First-principles data

Formula; Space group; System; Theory; Remark; Surface energy per unit area [J m-2]
Ni2LuB2C; I4/mmm, no. 139; (110) facet, no spin; r2SCAN; -; 2.0
Al15In4BAs20; P1, no. 1; (100) facet; r²SCAN+rVV10; -; 0.8
Cu3GeS4; P-43m, no. 215; (221) facet; r²SCAN+rVV10; -; 0.5
Ga3Sr3N5; P-1, no. 2; (21-2) facet; r2SCAN; -; 1.0
shandite-type SnInCo3S2; -; (0001) facet, no spin; r2SCAN; may be polar; 1.0
SiO4Se; Pna21, no. 33; (210) facet; r²SCAN+rVV10; may be polar; 0.7
Be3CaO4; P-62c, no. 190; (0001) facet; r2SCAN; -; 1.0
Ge6Sb3As; Pm; (001) surface; r²SCAN+rVV10; -; 0.2